Calculated properties

ordered AlSb0.125As0.875 [#216], substitutional Zn on the Al site (ZnAl), site 16e of an ordered alloy, neighbours 3×As and 1×Sb, ⟨d⟩ = 2.49 Å by DD-RSH-CAM → r_min(Zn–As), charge state q = 0 2.45 Å, Δr(Zn) from the lattice site, q = 0 0.14 Å, r_min(Zn–As), charge state q = -1 2.47 Å, Δr(Zn) from the lattice site, q = -1 0.04 Å